Calculations on an N atom (in C2H6N; bonded to 2 C, and to 2 Al of the surface) of reacted Ta(NMe2)5 (split into C8H24N4Ta (on Al and N) and C2H6N (on Al)) on clean (10-10)-oriented AlN surface (adsorption density 0.59 nm⁻²) with HSE06 ΔSCF on r2SCAN+rVV10 geometries (remark: its lab check passed, but had no case like this; other products may be lower) yield a N 1s core-level binding energy (CLBE, from the surface's pre-adsorption vacuum level, aligned to one measured peak) of 403.06 eV and an EB(N 1s) − EB(substrate N 1s) of 1.94 eV.
With PBEsol ΔSCF on r2SCAN+rVV10 geometries, we obtain for an N atom (in C9H17N2Zr; bonded to 2 C and Zr; one of 2 alike) of reacted ZrCp(NMe2)3 (split into C9H17FN2Zr (with F from the slab, with no bond to the surface) and C2H6N (on Si)) on α-cristobalite-type SiO2(101) with a surface fluorine concentration of 4.9 × 10¹⁸ atoms m⁻² (adsorption density 0.61 nm⁻²) (remark: its lab check passed, but had no case like this; other products may be lower) a N 1s core-level binding energy (CLBE, from the surface's pre-adsorption vacuum level, aligned to one measured peak) of 403.47 eV.
Calculations on an N atom (in C7H13N2Ti; bonded to 2 C and Ti; accepting an H bond from N) of the adsorbed product of the step N-Ti(C5H5)(NMe2)2* + NH3 → N-Ti(C5H5)(NH2)(NMe2)* + HNMe2 (earlier: TiCp(NMe2)3 binds at N-H and loses NMe2 as HNMe2) on TiN(111) with a complete NH monolayer at the would-be N positions (adsorption density 1.08 nm⁻²) with PBEsol ΔSCF on r2SCAN+rVV10 geometries (remark: its lab check passed, but had no case like this; an idealized termination; the product may have lower forms; the hole is probably overscreened in this small cell) yield a N 1s core-level binding energy (CLBE, Fermi-level reference, aligned to one measured peak) of 398.56 eV and an EB(N 1s) − EB(substrate N 1s) of 1.12 eV.
Calculations on an N atom (in C4H12N2Sb; bonded to 2 C and Sb, and to Hf of the surface; one of 2 alike) of the adsorbed product of the step O-H* + Sb(NMe2)3 → O-Sb(NMe2)2* + HNMe2 on HfO2(-111) (monoclinic, hydroxylated, 2.3 terminal OH nm⁻² + 2.3 bridging OH nm⁻²) (adsorption density 0.76 nm⁻²) with HSE06 ΔSCF on r2SCAN+rVV10 geometries (remark: its lab check passed, but had no case like this; the product may have lower forms; less sure, as electrons probably drifted into a level that the hole pulls down) yield a N 1s core-level binding energy (CLBE, from the surface's pre-adsorption vacuum level, aligned to one measured peak) of 403.91 eV.
Calculations on a surface N atom (bonded to 2 Si, and to Ta of the adsorbate; level with the adsorbate-free surface's top heavy atom) beside intact adsorbed Ta(NMe2)5 on pristine (0001) facet of β-phase Si3N4 (adsorption density 0.67 nm⁻²) with HSE06 ΔSCF on r2SCAN+rVV10 geometries (remark: its lab check passed, but had no case like this; the surface is metastable, as it has a lower form; at best metastable, as a reacted form is lower) yield a N 1s core-level binding energy (CLBE, from the surface's pre-adsorption vacuum level, aligned to one measured peak) of 402.65 eV and an EB(N 1s) − EB(substrate N 1s) of -0.01 eV.